| Compound | Symmetry | Method | Plasma energy [eV] | Root mean square Fermi speed [×10⁶ m/s] | States of both spins at Fermi level [per eV per atom] | Electron phonon coupling lambda | Transport electron phonon coupling | Phonon energy below which half of the transport coupling lies [meV] |
|---|---|---|---|---|---|---|---|---|
| Rh<sub>6</sub>SbSn | #225 | r2SCAN meta-GGA | 3.8 | 0.32 | 0.85 | 0.46 | 0.44 | 16 |